Simulation summary

We ran transition-state theory on ωB97M-V//r²SCAN+rVV10 on bis(tert-butylimido)bis(dimethylamido)molybdenum adsorbed on a full inhibitor layer of acetylacetone (enol) (bound by Hacac + OH* → C5H7O2* + H2O; 3.6 per nm²) on amorphous Al2O3 with 7.2 OH per 100 Å² of surface (1.11 nm² slab cell, gas phase at 10 Pa) (remark: not checked against measurements; crowded by its periodic images; one patch of a glass that a learned potential made; the slab has a lower form; with estimated vibrations) and found that its log10 of the equilibrium site occupancy (fraction of sites) by the intact molecule at 250 °C, neglecting reactions is -7.9.
We ran ωB97M-V//PBE0-D3(BJ) on the gas-phase reaction Ga(tBu)3 + HF → Ga(tBu)2F + isobutane and found that its reaction enthalpy change, ΔH_rxn (298 K) is -145.8 kJ/mol, its ΔrG (298 K, 1 bar) is -160 kJ/mol, its ΔrG (500 K, 1 bar) is -169 kJ/mol and its ΔrG (700 K, 1 bar) is -177 kJ/mol.
We ran rev-vdW-DF2 on CH3CH2CH adsorbed on the Al-terminated (110) surface of γ-TiAl (remark: this method missed its lab check) and found that its formation energy referenced to gas-phase CH4 and H2 is 1.83 eV.
When Lu-doped polar orthorhombic Hf0.5Zr0.5O2 (Pca2₁) with Lu on 6.25% of cation sites and charge-compensating vacancies on 1.56% of O sites ((111) thin film under 0% epitaxial strain, equal biaxial, one Hf15Zr15Lu2O63 SQS supercell, single-domain, Cartesian 1 along the longest lattice vector of the polar cell, 3 along +P with fluorite as the zero of polarization) is calculated with LDA (remark: not checked against measurements), the C44 is 85 GPa, the C55 is 87 GPa and the C66 is 123 GPa.